{"compound": "C5H9NO", "space_group": "P21/c", "method": "r²SCAN+rVV10", "energy above hull (E_hull) [meV/atom]": 107, "cohesive energy per atom [eV per atom]": 4.47, "theoretical density [g/cm³]": 1.36}
{"compound": "CrY6Ge2S14", "space_group": "P1", "method": "r²SCAN", "energy above hull (E_hull) [meV/atom]": 16, "cohesive energy per atom [eV per atom]": 5.12, "theoretical density [g/cm³]": 4.03}
{"compound": "C6H8N4O2", "space_group": "P21/c", "method": "r²SCAN+rVV10", "energy above hull (E_hull) [meV/atom]": 161, "cohesive energy per atom [eV per atom]": 4.79, "theoretical density [g/cm³]": 1.81}
{"compound": "MnMgNaCl6", "space_group": "C2/c", "method": "r²SCAN+U", "energy above hull (E_hull) [meV/atom]": 6, "theoretical density [g/cm³]": 2.46}